First-principles data

formula; space group; case; theory; result
Ce2MgOs; P4/mmm; -; r2SCAN meta-GGA; E_form -0.1 eV per atom
UPd2Sn; I4/mmm, #139; -; r2SCAN meta-GGA; magnetic moment 0.0 Bohr magnetons per atom
MgZn(CN2)2; R-3m; -; HSE06 hybrid DFT; E_form -0.3 eV per atom
CaIn2P2; P6_3/mmc, #194; -; DD-RSH-CAM with spin-orbit coupling; computed VBM–CBM gap 1.3 eV
TiNbO4; I4_1md, #109; -; r2SCAN+U; E_form -3.1 eV per atom
LaRhIn; P-62m; no spin; r2SCAN meta-GGA; compression modulus 91 GPa
Cs3EuCl6; P2_1/c, #14; -; DFT (PBE); average volume per atom 41 A^3/atom
NpF4; Pm-3m, #221; -; r2SCAN meta-GGA; E_form -4.0 eV per atom
LaNiBe12; Fm-3c, #226; -; r2SCAN+rVV10; average volume per atom 10 A^3/atom
Ba3CoS5; I4/mcm, #140; -; r2SCAN meta-GGA; "theoretical density 4.33 g/cm³; energy relative to the most stable decomposition products 87 meV per atom; cohesive energy per atom 4.53 eV per atom"
NaFeS2; R3, #146; -; r2SCAN meta-GGA; computed minimum vertical gap between the valence and conduction bands 1.28 eV
BaSi3P2S4; C2, #5; -; HSE06 hybrid DFT; computed VBM–CBM gap 3.0 eV